Crystal & Symmetry & Case & Theory & Result \\
\hline
TiCoNi$_{2}$ & P4/mmm, #123 & - & LDA & density of states within about 0.2 eV of the Fermi level 0.947 states/eV per atom; mean Fermi velocity 1.915 10⁵ m/s; spin polarisation near the Fermi level -37.01 %; largest spin moment on one atom 0.391 μB \\
LaCoPtSi2 & P4/nmm & no spin & LDA & density of states within about 0.2 eV of the Fermi level 0.713 states/eV per atom; energy relative to the ferromagnetic start 9.95 meV per Co atom \\
V$_{2}$Cr$_{3}$ & I4/mmm, #139 & - & MS-B86bl & density of states within about 0.2 eV of the Fermi level 0.654 states/eV per atom \\
SrMnZnP & P4/nmm, #129 & - & PBEsol & density of states within about 0.2 eV of the Fermi level 0.547 states/eV per atom; spin polarisation near the Fermi level -11.90 %; largest spin moment on one atom 1.444 μB \\
Ta4Mo3 & P6/mmm & - & HSE06 & density of states within about 0.2 eV of the Fermi level 0.707 states/eV per atom; shear modulus (Hill average) 66.16 GPa; Young's modulus (Hill average) 181.3 GPa; elastic constant C11 364.8 GPa; elastic constant C12 208.0 GPa; elastic constant C13 147.3 GPa \\
Ti2NbGe2 & P4/mbm & - & HSE06 & density of states within about 0.2 eV of the Fermi level 0.365 states/eV per atom \\
Ru$_{2}$AlB$_{2}$ & Cmmm, #65 & on the lattice of Fe2AlB2 & PBEsol & density of states within about 0.2 eV of the Fermi level 0.508 states/eV per atom \\
Nb$_{8}$Cr & I4/mmm, #139 & - & mBEEF & density of states within about 0.2 eV of the Fermi level 1.357 states/eV per atom \\
Ti$_{5}$Pt$_{3}$ & P$\bar{4}$m2, #115 & - & MS-B86bl & density of states within about 0.2 eV of the Fermi level 0.716 states/eV per atom \\
MgCu2F6 & P-31m & - & mTASK & density of states within about 0.2 eV of the Fermi level 1.074 states/eV per atom; spin polarisation near the Fermi level -100 %; largest spin moment on one atom 0.778 μB \\
V2Rh & I4/mmm & - & rSCAN & density of states within about 0.2 eV of the Fermi level 1.452 states/eV per atom; mean Fermi velocity 2.822 10⁵ m/s \\
Au$_{3}$Mg$_{4}$ & I4/mmm, #139 & - & rMS-RPBEl & density of states within about 0.2 eV of the Fermi level 0.310 states/eV per atom \\